Calculated properties

| Compound | Symmetry | Functional | Remark | Result |
|---|---|---|---|---|
| Pt4PdNi5 | P4/mmm | OFR2 | - | average DOS within approximately ±0.2 eV of the Fermi level 1.310 states/eV per atom; electron spin polarization in an energy window around E_F -56.37 %; highest spin moment of any atom 0.780 μB |
| MgPtGa | P-6m2 | revTPSS | doubtful: the cell isn't fully relaxed | average DOS within approximately ±0.2 eV of the Fermi level 0.329 states/eV per atom; Fermi velocity averaged over the Fermi surface 7.428 10⁵ m/s; energy per atom referenced to the I4mm structure -15.10 meV/atom |